Simulation summary

rev-vdW-DF2 predicts that an ordered monolayer of the amine C18H39N (R-NH2 → RNH2*, R = octadecyl) on bare tetragonal SrTiO3(001), TiO2-ended (areal density 4.95 nm⁻², 3-molecule supercell) (remark: this kind of calculation missed its lab check) has a film thickness from the topmost atom of the uncoated substrate to the topmost atom of the monolayer, ignoring hydrogen of 21.6 Å.